DFT results

SrZn2GeSi in I4mm, no. 107, neutral Ge-on-Si antisite, 25-atom supercell, referenced to the pure elements by HSE (remark: doubtful: it includes the strain energy of another functional's geometry) => E$_{f}$ -0.2 eV
ordered NbAs$_{0.25}$P$_{0.75}$ in Cm, As-site Ge (site 2 of 2), 1 in 4 by HSE => density of states within about 0.4 eV of the Fermi energy 0.205 states/eV per atom
ZrSiS in P4/nmm, Si-site Sb, 1 in 8 by GGA-PBEsol => substitutional energy 1.4 eV
BiCuO$_{3}$ in P2$_{1}$/c by HSE => separation of the closest pair of atoms 1.792 Å
Y$_{4}$SiPTeSe in P2/m by LDA => density of states within about 0.4 eV of the Fermi energy 0.282 states/eV per atom
CuNiP in F-43m, Zn substituting for Ni, 1 in 8 by optB88-vdW => density of states within about 0.4 eV of the Fermi energy 0.559 states/eV per atom
RuCeAsO in P4/nmm, (100) surface, 12.2 Å film by GGA-PBEsol => surface energy σ 1.6 J/m²
Rh$_{2}$UGe$_{2}$ in P4/nmm, (100) surface, 4.1 Å film by HSE03 (remark: not the ground state) => theoretical band gap 0.0 eV; vs observed: bulk Rh2UGe2 (phase not stated): band gap 0 eV (a metal, no gap)
Ni$_{3}$Ta in P6$_{3}$/mmc, neutral Ni monovacancy, 24-atom cell by r²SCAN => average outward relaxation of the first-neighbor shell around the defect -0.016 Å, maximum host-atom displacement 0.096 Å
1T-TiTe2 in P-3m1, V substituting for Ti, 1 in 9 by r2SCAN+D3(BJ) => substitutional energy 1.2 eV
PtCaF$_{6}$ in R-3, Pt-site Sb, 1 in 4 by HISS (remark: doubtful: it relaxed to a cell whose proportions differ from the given one's by over 8%) => theoretical widest DOS gap near the Fermi level E$_{F}$ 3.242 eV, theoretical energy gap between occupied and unoccupied states 1.861 eV, total spin magnetic moment of the cell 1 μ_B, maximum local spin moment 0.264 μ_B
ordered Sn$_{0.375}$Ge$_{0.5625}$Si$_{0.0625}$ in Cm by HSE => density of states within about 0.4 eV of the Fermi energy 0.054 states/eV per atom
ordered Hg$_{0.4}$Zn$_{0.6}$S$_{0.8}$Se$_{0.2}$ in Cm, (010) surface, 3.9 Å film by r2SCAN+D4 => CBM depth below vacuum 3.8 eV
MoHf$_{4}$Ge$_{3}$ in C2/c, Ge-site Si (next to 2 Ge and 8 Hf), 1 in 12 by optB88-vdW => density of states within about 0.4 eV of the Fermi energy 0.542 states/eV per atom
ordered Mg$_{0.5}$Zn$_{0.5}$GaAlO$_{4}$ in Imm2, neutral O monovacancy (next to 2 Al, 1 Ga and 1 Mg), 28-atom cell, from the pure elements by HSE (remark: doubtful: it includes the strain energy of another functional's geometry) => E$_{f}$ 6.3 eV
IrTa in Pmma, (100) surface, 20.6 Å film by r2SCAN+SOC => surface energy σ 2.4 J/m²